Calculated properties

Calculations on Mo3Cr3Si2 (R32) with r²SCAN yield a theoretical band gap of 0.00 eV.

With HSE, we obtain for Na1 Pa1 S4 Tl2 (P2/m) a theoretical band gap of 1.72 eV.

Calculations on Sr2ZrIrO6 (Fm-3m) with HSE yield a theoretical band gap of 0.00 eV.

With r2SCAN+U, we obtain for Cr4 Gd3 La1 O12 (Pm) a theoretical band gap of 2.92 eV.